Computed values

When LiTaO3 (R3c) is measured, the longitudinal speed of sound is 6.19 km/s and the transverse speed of sound is 3.6 km/s. When LiTaO3 (trigonal, R3c) is measured, the Poisson's ratio is 0.207 (298 K, Hill average of measured adiabatic single-crystal elastic constants) and the Debye temperature is 527.6 K (298 K, from elastic constants, Hill average of single-crystal elastic constants). cubic perovskite LiTaO3 was studied in HSE06, where its ν_VRH equals 0.276, its longitudinal acoustic velocity (polycrystalline average) equals 7.585 km s⁻¹, its S-wave velocity of the polycrystalline material equals 4.220 km s⁻¹ and its Debye temperature ΘD from the average sound velocity equals 609.9 K.
BeZn4Se5 in I-4 (on the lattice of BeCd4Se5) was studied in DD-r2SCANH, where its calculated band gap Eg equals 2.18 eV.